Computed values

isolated system of one neutral sulfur atom and one neutral osmium atom, lowest electronic state found, head-on collision, by centre-of-mass energy / scalar-relativistic PBE0 (remark: not checked against measurements; lacks spin-orbit coupling, which matters here) / distance of closest approach (at 1 eV): 1.622 Å / distance of closest approach (at 3 eV): 1.568 Å / distance of closest approach (at 10 eV): 1.449 Å / distance of closest approach (at 30 eV): 1.277 Å / distance of closest approach (at 100 eV): 1.045 Å
m-Hf$_{0.5}$Zr$_{0.5}$O$_2$ (-101) slab in vacuum (P21/c, 8 cation layers), Hf and Zr in alternate planes, with 3 × (O replaced by NH) on each face per 35 Å² cell / r2SCAN+rVV10 (remark: not checked against measurements) / mean cation Bader charge in cation layer 1 (counted from the surface, mean of both faces): 2.54 e / mean cation Bader charge in cation layer 2 (counted from the surface, mean of both faces): 2.59 e / mean cation Bader charge in cation layer 3 (counted from the surface, mean of both faces): 2.65 e / mean cation Bader charge in cation layer 4 (counted from the surface, mean of both faces): 2.67 e
Ti(HF)(NH)F on N/Ti-terminated TiN(100) / optB88-vdW//rev-vdW-DF2 (remark: the same calculation in rev-vdW-DF2 missed its lab check; some starts fell apart, so it may be short-lived) / formation energy (against Ti(s), HF(g), NH3(g) and H2(g)): -3.23 eV
cubic BAs (F-43m), P on B's site, with the pure elements as reservoirs / r2SCAN with HSE06 band edges (remark: not checked against measurements) / formation energy with Fermi level in mid gap: 3.37 eV / most stable charge with Fermi level in mid gap: 1 e
dissociative electron attachment to gas-phase CuCl producing Cu⁻ and Cl / B2GP-PLYP-D3(BJ)//ωB97X-D3(BJ) (remark: not checked against measurements) / thermochemical threshold energy at 0 K: 2.58 eV
amorphous SiO2 with 4.1 OH per nm², reaction O-H* + Ru(dmpd)2 → O-Ru(dmpd)* + Hdmpd (Ru(dmpd)2 = bis(2,4-dimethylpentadienyl)ruthenium), 1.45 nm² cell, gas at 10 Pa / transition-state theory on ωB97M-V//r2SCAN+rVV10 (remark: r2SCAN+rVV10 missed its lab check on sticking probabilities; a higher saddle may lie on the way; a lower path may exist; one patch of a glass that a learned potential made; the saddle may be that of another motion; the slab has a lower form) / log10 of the net rate per site in s⁻¹, ignoring competing reactions (150 °C): -6.1 / log10 of the net rate per site in s⁻¹, ignoring competing reactions (250 °C): -3.8 / log10 of the net rate per site in s⁻¹, ignoring competing reactions (350 °C): -3.4 / log10 of the net rate per site in s⁻¹, ignoring competing reactions (450 °C): -3.1
[HfCl(OH)$_2$(H$_2$O)$_4$]+ in water, pentagonal bipyramidal, singlet / ωB97M-V/SMD//B3LYP-D4 with no outer waters / HOMO energy: -10.612 eV / LUMO energy (may be a diffuse state): 0.436 eV / continuum solvation energy: -396.2 kJ/mol / dipole moment (about the center of mass): 10.35 D
amorphous mixed oxide of indium, gallium and zinc in the atomic proportions 4:2:3, O atom (bonded to 2 In and 1 Zn at 1.91 to 2.12 Å), defect-free, quenched sample 5 / HSE06 on r2SCAN geometries (remark: such values missed their lab check; a learned potential made the glass) / quadrupole coupling C_Q of ¹⁷O: 5.32 MHz
Cl substituting for O in a stack of monoclinic HfO$_2$(010) sandwiched between Mo(110) electrodes with 5.6 extra O atoms/nm², 10.1 Å from the electrode's outer plane at interface 1, in the monoclinic HfO2, at a site bonded to 3 Hf, 9.4×10¹³ per cm² / HSE06 (remark: one site in one model) / charge state at the electrode's Fermi level: 1 e / number of Bader electrons that the electrode gains from the defect: 0.37 / length of the Cl atom's shortest bond, to Hf: 2.4 Å / Bader charge of the Cl atom: -0.69 e
gas-phase reaction Ru(EtCp)Me(CO)2 + NH3 → Ru(EtCp)(NH2)(CO)2 + CH4 / CCSD(T)//PBE0-D3(BJ) (remark: not checked against measurements) / reaction enthalpy at 298 K: 13.6 kJ/mol
vanadium trialuminide (I4/mmm, #139), Al on V's site paired with one V vacancy, D022 structure / RPBE + transition-state theory with r2SCAN vibrations (remark: the same calculation in r2SCAN missed its lab check on diffusion in compounds; uses lower magnetic states in which it wasn't relaxed) / log10 of the defect's own diffusion coefficient in cm²/s at 300 °C (in the basal plane): -31.0
O-site vacancy in an amorphous InGaZnO$_4$ model cooled at 3 K/ps / DD-PBE0 (remark: a learned potential made the glass; not checked against measurements) / standard deviation over sites of the lowest single-hop barrier (charge +2, the vacancy moves): 0.41 eV
a-TiO$_2$ (4.1 OH/nm²), reaction O-H* + MoO2Cl2 → O-MoO2Cl* + HCl, 1.46 nm² cell / HSE06-D3(BJ)//r2SCAN+rVV10 (remark: not checked against measurements; one patch of a glass that a learned potential made) / reaction energy (from the separated reactants to the adsorbed products): -1.30 eV / reaction energy (from the separated reactants to the separated products): -0.85 eV / desorption energy of the gaseous product: 0.45 eV
beta-gallium oxide, Cr-on-Ga substitution (CrGa), charge 0, spin 3/2, on the Ga site with 6 O at a mean 2.00 Å, about Cs symmetry, nucleus: Ga with 4 O at 1.83 to 1.87 Å, 3.41 Å from the atom with the most spin, mean of 2 alike / DD-PBE0 on HSE06 geometries (remark: the isotropic part lacks core polarization) / isotropic ⁶⁹Ga hyperfine coupling a: 6.19 MHz / axial ⁶⁹Ga hyperfine coupling b (A∥ = a + 2b): 0.65 MHz
amorphous In-Zn oxide (In:Zn = 1:1), Zn atom (bonded to 4 O; 3.26 Å from the defect) at an O vacancy (charge 0; the missing O was bonded to 3 In and 1 Zn; nearest metals Zn at 1.9 Å, In at 2.1 Å, In at 2.2 Å, In at 2.7 Å and Zn at 3.3 Å) / r2SCAN (remark: such values missed their lab check; a learned potential made the glass; the structure isn't a minimum in HSE06; it may ionize in a larger cell) / quadrupole coupling C_Q of ⁶⁷Zn: -16.8 MHz / field-gradient asymmetry η: 0.55
amorphous mixed oxide of indium, gallium and zinc in the atomic proportions 3:1:2, In atom (bonded to 5 O; to 6 O without the defect; 3.90 Å from the defect) at an O vacancy holding one H (charge +1; as H on metal; the missing O was bonded to 1 In, 1 Ga and 2 Zn; nearest metals Ga at 1.7 Å, In at 2.2 Å, Zn at 2.9 Å, Zn at 3.0 Å and Zn at 3.0 Å) / LAK on r2SCAN geometries (remark: such values missed their lab check, which had only other elements; a learned potential made the glass; includes a lasting rearrangement of the glass) / quadrupole coupling C_Q of ¹¹⁵In: -399 MHz
Ir(111), with a quarter layer of O in fcc hollows (2×2), surface Ir atom (bonded to 9 Ir, and to F of the adsorbate; 1.2 Å below the adsorbate-free surface's top heavy atom) beside reacted CF (split into CO (with O from the slab, on Ir) and F (on Ir)), coverage 0.98 per nm² / RPBE ΔSCF on r2SCAN+rVV10 geometries (remark: its lab check passed, but had no case like this; other products may be lower) / core-level Ir 4f7/2 binding energy (from the Fermi level, calibrated to one measured line): 61.02 eV / core-level Ir 4f7/2 binding-energy shift (relative to the substrate's own line): 0.21 eV
gas-phase ion-pair formation e⁻ + Re(O)Me → ReMe⁺ + O⁻ + e⁻ / B2GP-PLYP-D3(BJ)//ωB97X-D3(BJ) (remark: not checked against measurements; includes a large, rough spin-orbit shift) / thermochemical threshold energy at 0 K: 12.43 eV
gas-phase dissociation Fe(OH)(Me-amd) → Fe(OH) + Me-amd, Me-amd: N,N'-dimethylacetamidinato / PBE0-D3(BJ)//ωB97X-D3(BJ) (remark: not checked against measurements; a ground state's spin is unsure) / bond dissociation energy at 0 K: 3.94 eV
Ru-for-Si substitution at the (110) twin boundary of MnP-structure NiSi, 2.94 solute atoms per nm² / PBEsol + Landauer transport (remark: the same calculation in r2SCAN missed its lab check on pure metals' clean boundaries; may not be converged) / specific resistance added to the clean boundary's: 0.58 fΩ m² / specific resistance: 1.73 fΩ m² / mean electron reflection probability: 51.6 % / Landauer conductance per area: 0.2980 ×10¹⁵ S/m²
CH2OH adsorbed on Mo(110) precovered with 1.7 PhEt per nm², 1.75 nm² cell, PhEt: ethylbenzene / rev-vdW-DF2 (remark: the search may have missed a lower arrangement of the layer) / shortest bond from adsorbate C to surface Mo: 2.24 Å / shortest bond from adsorbate H to surface Mo: 2.16 Å / shortest bond from adsorbate O to surface Mo: 2.27 Å / longest C-H bond length within the adsorbate: 1.14 Å / C-O bond length within the adsorbate: 1.50 Å / O-H bond length within the adsorbate: 0.98 Å
Ni3Si (Pm-3m), N trapped at a vacancy of Ni, N next to 5 Ni, including the vacancy's formation, N taken from N2 gas, removed Ni referred to the pure element / r2SCAN+rVV10 on rescaled r2SCAN geometries (remark: not checked against measurements) / solution energy (without zero-point energy): 2.66 eV / solution energy (with zero-point energy from r2SCAN): 2.71 eV
baddeleyite-type hafnium oxide, F-on-O substitution (FO), charge 0, spin 1/2, on the O site with 3 Hf at a mean 2.08 Å, about C1 symmetry, nucleus: Hf with 7 O at 2.06 to 2.28 Å, 3.27 Å from the atom with the most spin / PBEsol on HSE06 geometries / net spin on the atom (in its Voronoi cell): 0.084 electrons
nickeline (nickel arsenide) (P6$_3$/mmc, #194), r2SCAN structure / r2SCAN + SOC (remark: the lattice has imaginary phonons at 295 K in one or more functionals) / mean Fermi velocity: 7.54 ×10⁵ m/s
rutile TiO$_2$ supercell (8 formula units) containing 2 interstitial H plus 1 Ba substituting for Ti, lowest arrangement found, stress-free, space group Cm, the ideal rutile cell's axes a ≤ b, single domain at 0 K and fixed strain / r2SCAN+rVV10 with PBEsol's Born charges and ε∞ (remark: this method missed its lab check; the rutile cell is partly reconstructed; undoped rutile TiO2 comes out much too soft) / lowest principal static permittivity: 14.3 / middle principal static permittivity: 32.6 / highest principal static permittivity: 55.8
wurtzite GaN with Sc on 41.7% of the cation sites, with the dopants filling whole columns along c, stress-free, Ga28Sc20N48 cell, uniform polarization reversal through the layered hexagonal structure / PBEsol (remark: not checked against measurements) / switching barrier: 127.7 meV per formula unit / energy of the reversed state relative to the start, with the dopants left in place: -0.1 meV per formula unit
rupture of the Si–N linkage upon HF$_2$⁻ attack on Si(NH$_2$)$_3$–NH$_2$ (a molecular model of silicon nitride) in aqueous media, 3 further explicit waters, etchant at 1 mol/L, associative path / ωB97M-V/C-PCM//B3LYP-D4 (remark: this method missed its lab check) / Gibbs energy of the reactant complex relative to the separated reactants (25 °C): 38.9 kJ/mol / Gibbs energy of the first transition state relative to the separated reactants (Si-F forms, 25 °C): 51.1 kJ/mol / Gibbs energy of the first intermediate relative to the separated reactants (adduct, 25 °C): -8.5 kJ/mol / Gibbs energy of the second intermediate relative to the separated reactants (adduct, 25 °C): -8.8 kJ/mol / Gibbs energy of the second transition state relative to the separated reactants (Si-N breaks, 25 °C): 15.6 kJ/mol / Gibbs energy of the product complex relative to the separated reactants (25 °C): -54.8 kJ/mol
amorphous mixed oxide of indium, gallium and zinc in the atomic proportions 4:1:1, In atom (bonded to 5 O; 2.60 Å from the defect) at an O vacancy holding two H (charge +2; as one H on metal and a hydroxyl; the missing O was bonded to 3 In and 1 Zn; nearest metals Zn at 1.9 Å, In at 2.1 Å, In at 2.2 Å, In at 2.4 Å and In at 3.6 Å) / r2SCAN (remark: such values missed their lab check, which had only other elements; a learned potential made the glass) / quadrupole coupling C_Q of ¹¹⁵In: -206 MHz / field-gradient asymmetry η: 0.86
non-polar orthorhombic (Pbcn) HfO2 with Al on 12.5% of the cation sites and compensating vacancies on 3.12% of the O sites, with the dopants filling adjacent cation planes in turn, normal to the polar phase's c axis, stress-free, Hf28Al4O62 cell / PBEsol (remark: not checked against measurements) / energy relative to the polar Pca21 phase: 44.7 meV per formula unit
Nb at the coincidence interface of Mo(110) with Ta-terminated WC-type TaN(0001), most stable site, one solute atom per 1.05 nm², matched at 15:14 surface cells, rotated by 0.4°, TaN strained by 1.4% and -0.7% / r2SCAN (remark: an idealized interface, with no sites tried inside the TaN) / shortest Nb-Mo distance from the solute: 2.71 Å / Bader charge of the Nb solute: 0.69 e / Hirshfeld magnetic moment of the Nb solute: 0.00 μB / Voronoi volume of the Nb solute: 16.0 Å³
BF$_3$ adsorbate on the clean (110) surface of tantalum, coverage 0.81 per nm², intact / r2SCAN+rVV10 / net Bader charge on the adsorbate: -1.10 e / work function change on adsorption: -0.08 eV
amorphous indium zinc oxide with an atomic In:Zn ratio of 1:5, O atom (bonded to 4 Zn; to 5 Zn without the defect; 3.04 Å from the defect) at an O vacancy holding one H (charge -1; as H on metal; the missing O was bonded to 4 Zn; nearest metals Zn at 1.8 Å, Zn at 1.9 Å, Zn at 2.2 Å, Zn at 2.8 Å and Zn at 3.4 Å) / r2SCAN (remark: such values missed their lab check; a learned potential made the glass; it may ionize in a larger cell; metals trap two of the electrons, and in HSE06 such forms are almost never as stable as charge +1; the sign means little, as η is near 1) / quadrupole coupling C_Q of ¹⁷O: -3.14 MHz / field-gradient asymmetry η: 0.90